First-principles data

When Sb substituting for one Rh atom 0.7 Å beneath the stepped Rh(211) surface is calculated with BEEF-vdW on rescaled rev-vdW-DF2 geometries (remark: the same calculation in rev-vdW-DF2 missed its lab check on pure metals), the substitution energy (Sb taken from gaseous SbH3 minus 3/2 H2, Rh returned to solid Rh) is -3.27 eV and the segregation energy (from the like site 4.5 Å deep, negative if this site is favored) is -1.59 eV.

We ran r²SCAN on [10-1](010) slip in zirconium disilicide (ZrSi2) in Cmcm, #63 (interplanar spacing at the slip plane 1.54 Å, lattice parameters c < a < b) and found that its slip vector length is 5.200 Å.

When the reaction [C6H17N2Si]* + Hf(NMe2)4 → NMe2* + [C6H17N2Si]Hf(NMe2)3* (Hf(NMe2)4 = tetrakis(dimethylamido)hafnium) at a full inhibitor layer of bis(dimethylamino)dimethylsilane (bound by SiMe2(NMe2)2 → SiC6H17N2* + ½ H2; 0.7 per nm²) on clean Co(0001) (cell footprint 1.47 nm²) is calculated with rev-vdW-DF2//r²SCAN+rVV10 (remark: not checked against measurements; from a constrained structure, not a true saddle), the transition-state energy (relative to the separated reactants) is 1.06 eV and the activation barrier (from the adsorbed state) is 2.68 eV.

When the reaction SiH3CH3(g) → SiH2CH3* + H* (dissociative adsorption) at the two atoms of one dimer (bare Si and bare Si) on biaxially strained (+1.5%) clean Si(001)-(2×1) (cell cross-section 2.44 nm² parallel to the surface) is calculated with transition-state theory on rev-vdW-DF2//r²SCAN+rVV10 (remark: r2SCAN+rVV10 missed its lab check on barriers), the log10 of the rate constant of crossing the barrier in s⁻¹ (from the adsorbed state, 800 °C) is 10.8 and the log10 of the rate constant of crossing the barrier in s⁻¹ (from the adsorbed state, 1000 °C) is 11.0.

When the reaction Ir(MeCp)(chd)* → Ir(cyclo[CH2CHCHCHCHCH])(MeCp)* + H* on Ir(111) precovered with 1.2 (MeCp) per nm² (1.61 nm² cell, chd: 1,3-cyclohexadiene) is calculated with harmonic transition-state theory on RPBE//rev-vdW-DF2 (remark: any barrier to entering the layer is left out; may be too fast, as any rise to the separated fragments isn't counted), the log10 of the reaction probability per collision from the gas (300 °C, if the layer doesn't block it) is -16.8.

We ran r²SCAN on a W vacancy in a stack of amorphous HfO2 between W(110) electrodes with 6.2 more O per nm² (at interface 1 in the electrode's terminating plane, bound to 2 O + 6 W, defect density 8.8×10¹³ per cm²) (remark: one site in one model; includes a wider rearrangement of the stack; not checked against measurements) and found that its formation energy at the electrode's Fermi level (against bcc W) is 0.65 eV.

When the reaction N-H* + GaMe3 → N-GaMe2* + CH4 (first ligand exchange) on GaN(10-10) surface terminated by one NH2 per top-layer Ga and one H per top-layer N (cell cross-section 0.99 nm² parallel to the surface) is calculated with transition-state theory on r²SCAN+rVV10 (remark: this method missed its lab check on barriers; a higher saddle may lie on the way), the log10 of the rate constant of crossing the barrier in s⁻¹ (from the adsorbed state, 100 °C) is -4.9, the log10 of the rate constant of crossing the barrier in s⁻¹ (from the adsorbed state, 200 °C) is -1.2, the log10 of the rate constant of crossing the barrier in s⁻¹ (from the adsorbed state, 300 °C) is 1.2 and the log10 of the rate constant of crossing the barrier in s⁻¹ (from the adsorbed state, 400 °C) is 2.9.

When ClF3 on am-HfO2 with a surface OH concentration of 6.7×10¹⁴ cm⁻² (molecular adsorption, coverage 0.84 nm⁻²) is calculated with r²SCAN+rVV10 (remark: one small patch, and a learned potential made the glass; at best metastable, as a reacted form is lower in r2SCAN+rVV10), the deformation energy of the surface is 0.69 eV, the deformation energy of the adsorbate is 0.51 eV, the interaction energy of the deformed adsorbate and surface is -2.65 eV, the nonlocal dispersion term of the adsorption energy is -0.27 eV, the zero-point energy change on adsorption is 0.02 eV and the highest harmonic wavenumber of the adsorbate is 577 cm-1.

When the reaction MoF5* + H2 → MoHF4* + HF on amorphous Ta2O5 (4.7 OH per nm²) that has undergone O-H* + MoF6 → O-MoF5* + HF (cell footprint 1.27 nm²) is calculated with r²SCAN+rVV10 (remark: not checked against measurements; a lower path may exist; one patch of a glass that a learned potential made; the precursor's own reaction is doubtful; the slab has a lower form), the activation barrier (from the adsorbed state) is 1.39 eV and the transition-state energy (relative to the separated reactants) is 1.31 eV.

When an ordered monolayer of the phosphonic acid C11H25O3P (R-PO(OH)2 → RPO3H* + ½ H2, R = undecyl) on bare Cu(111) (3.64 molecules per nm², 1 per cell) is calculated with r²SCAN+rVV10 on rev-vdW-DF2 geometries (remark: this kind of calculation missed its lab check; such changes were mostly too negative), the change in work function on coating is -1.05 eV.

We ran r²SCAN + Boltzmann transport with a constant mean free path on Mg2Tl in P-62m, #189 (crystal structure from r2SCAN) (remark: this method missed its lab check) and found that its apparent carrier density from the size of the mean Hall coefficient at 295 K is 5.23 ×10²² cm⁻³ and its Hall mobility at 295 K per nm of mean free path is 0.751 cm²/(V s).

When the reactant complex of the gas-phase oxidative addition Ru(tmm)(CO)2 + N2H4 → Ru(NH2)2(tmm)(CO)2 (singlet; tmm: trimethylenemethane) is calculated with ωB97X-D3(BJ), the N-N distance (bond that the reaction breaks) is 1.43 Å, the N-N Mayer bond order (bond that the reaction breaks) is 1.07, the Ru-N distance (shorter bond that the reaction forms) is 2.19 Å, the Ru-N Mayer bond order (shorter bond that the reaction forms) is 0.39, the Ru-N distance (longer bond that the reaction forms) is 3.06 Å and the Ru-N Mayer bond order (longer bond that the reaction forms) is 0.02.